Nb-Zn compound Nb$_{3}$Zn [Pm-3n, #223] | MS-B86bl | density of states within about 0.4 eV of the Fermi level 1.244 states/eV per atom
Sc-Au-Tl compound Sc$_{2}$AuTl [P4/mmm, #123] | AM05 | density of states within about 0.4 eV of the Fermi level 0.880 states/eV per atom
Zn$_{2}$SeS [P4/nmm, #129], 2 + 2 superlattice | DFT-LDA | volume 17.0 Å³ per atom
Nb-Fe compound Nb$_{2}$Fe [I4/mmm, #139] | GGA-PBEsol | shear modulus (Hill average) 41.97 GPa | Young's modulus (Hill average) 117.6 GPa | elastic constant C11 257.2 GPa | elastic constant C12 192.8 GPa | elastic constant C13 163.6 GPa | elastic constant C33 243.4 GPa
Ga$_{4}$AsPSb$_{2}$ [C2/m, #12], 1 + 1 superlattice | MACE-MPA-0 (machine-learned potential) | bulk modulus 54 GPa
mercury indium gallium sulfide (HgInGaS$_{4}$) [P2, #3], 2 + 2 superlattice | GGA-PBEsol | volume 23.7 Å³ per atom
Y-Zr-Ni-Al compound YZrNi$_{2}$Al [Imm2, #44] | PBEsol+DMFT | largest lasting moment of a d shell in the paramagnet 0.057 μB | largest instantaneous moment of a d shell 1.016 μB | mass enhancement of the quasiparticles 1.091
Sc-Pt-Pd-Zn compound ScPtPdZn [I-4m2, #119] | BEEF-vdW | density of states within about 0.4 eV of the Fermi level 0.462 states/eV per atom
Zn$_{4}$Cu$_{2}$La$_{2}$SiGe [Pmm2, #25], 1 + 1 superlattice | GGA-PBEsol | formation energy -0.46 eV per atom
germanium disulphide (GeS$_{2}$) [I-42d, #122] | GGA-PBEsol | shear modulus (Hill average) 14.24 GPa | Young's modulus (Hill average) 35.04 GPa | elastic constant C11 41.65 GPa | elastic constant C12 -1.35 GPa | elastic constant C13 23.40 GPa | elastic constant C33 41.21 GPa [measured: GeS2 (amorphous): shear modulus 6.06 GPa (glass, listed for glass transition range), Young's modulus 20 GPa]
BaSrCd2Sb4 [P4mm], 1 + 1 superlattice | LC-ωPBE (remark: doubtful: the cell may not be fully relaxed) | volume 30.2 Å³ per atom
potassium rubidium titanium chloride (KRbTiCl$_{5}$) [Pmm2, #25], 2 + 2 superlattice | MACE-MPA-0 (machine-learned potential) | formation energy -1.92 eV per atom
CdZnC$_{2}$N$_{4}$ [R-3m, #166], 2 + 2 superlattice | rVV10 | volume 12.3 Å³ per atom
Ba-Ag-Bi compound BaAgBi [P6$_{3}$/mmc, #194] | r2SCAN meta-GGA | calculated band gap 0.00 eV
PdAu [Pm-3m], 1 + 1 superlattice | r2SCAN meta-GGA | density 15.42 g/cm³ | mean distance to the nearest neighbour 2.768 Å | lattice constant a 3.197 Å | mean distance from Au to its 8 nearest neighbours 2.768 Å | mean distance from Pd to its 8 nearest neighbours 2.768 Å
Hf4Fe3Ir [P4/mmm] | PET-OMat-S (machine-learned potential) | elastic constant C44 65.28 GPa | highest zone-centre vibration of the computed cell 216.9 cm⁻¹ | Poisson's ratio (Hill average) 0.328 | longitudinal speed of sound in a polycrystal 4.306 km/s | transverse speed of sound in a polycrystal 2.178 km/s | elastic Debye temperature 288.4 K
Ta-Rh-Cu compound TaRhCu [I4mm, #107] | GGA-PBEsol | volume 14.4 Å³ per atom
rutile-type copper difluoride [P4$_{2}$/mnm, #136] | r2SCAN meta-GGA | lattice constant a 4.520 Å | lattice constant c 3.276 Å | density 5.038 g/cm³ | mean distance to the nearest neighbour 1.882 Å | mean distance from Cu to its 6 nearest neighbours 2.027 Å [measured: CuF2 (P21/c): density 4.85 g/cm³]
barium strontium zirconium arsenide (BaSrZr$_{2}$As$_{4}$) [P-6m2, #187], 1 + 1 superlattice | r2SCAN meta-GGA | volume 25.9 Å³ per atom
Ir-Rh-Co compound IrRhCo$_{8}$ [P2/m, #10], 1 + 1 superlattice | GGA-PBEsol | density 11.38 g/cm³ | mean distance to the nearest neighbour 2.440 Å | lattice constant a 6.137 Å | lattice constant b 2.542 Å | lattice constant c 7.427 Å | β of the conventional cell 105.0 °
Hf-V-Mo compound Hf$_{8}$VMo [P2/m, #10], 1 + 1 superlattice | HSE06 hybrid DFT (remark: doubtful: it includes the strain energy of another functional's geometry) | formation energy 0.04 eV per atom
Cr10SnGe [Cmmm], 1 + 1 superlattice | PET-OMat-S (machine-learned potential) | shear modulus (Hill average) 91.26 GPa | Young's modulus (Hill average) 236.3 GPa | Poisson's ratio (Hill average) 0.295 | longitudinal speed of sound in a polycrystal 6.290 km/s | transverse speed of sound in a polycrystal 3.393 km/s | elastic Debye temperature 487.0 K
aluminium monotelluride (AlTe) [P6$_{3}$/mmc, #194] | PET-OMat-S (machine-learned potential) | formation energy -0.19 eV per atom
indium bismuth selenide (InBiSe$_{2}$) [R-3m, #166] | BLYP | shear modulus (Hill average) 17.11 GPa | Young's modulus (Hill average) 43.04 GPa | elastic constant C11 59.46 GPa | elastic constant C12 16.87 GPa | elastic constant C13 19.39 GPa | elastic constant C33 39.67 GPa